DFT results

N on O's site with added H near the interface of amorphous Al2O3 on bixbyite In2O3(001), 7.2 Å into the bixbyite In2O3 from interface 1
functional: DFT-HSE06
remark: one site in one model; the defect moves or rebonds away from this site; an unsure charge correction; the passivant doesn't stay bonded at the defect; a nearby site is lower; a lower state of another sort isn't counted; includes a wider rearrangement of the stack; its depth differs with its charge; not checked against measurements
binding energy (positive if bound) relative to interstitial H 7.3 Å into the bixbyite In2O3 (Fermi level at the VBM of bixbyite In2O3): -0.04 eV